First-principles data

AlZn2SbO6 [R3] was studied in DFT-PBEsol, where its low-frequency dielectric constant equals 15.7.
Cu₂BeI₄ [I4̄2m] was studied in DFT-PBEsol, where its low-frequency dielectric constant equals 6.6.
UNa₄O₅ [I4/m] (+0.75% uniaxial strain along [001]) was studied in DFT-PBEsol, where its low-frequency dielectric constant equals 11.6.
PbLaPSe [R3m] was studied in DFT-PBEsol (remark: doubtful), where its low-frequency dielectric constant equals 26.5.
Within DFT-PBEsol, SnCoTiLi [F4̄3m] is found to have a low-frequency dielectric constant of 38.6.
Within DFT-PBEsol, Cs6H4ClF [C2/m] is found to have a low-frequency dielectric constant of 10.8.
Sr2TiPbO6 [R-3] was studied in DFT-r2SCAN, where its low-frequency dielectric constant equals 52.9.
ScSeTe [P1̄] was studied in DFT-r2SCAN (remark: doubtful), where its low-frequency dielectric constant equals 21.6.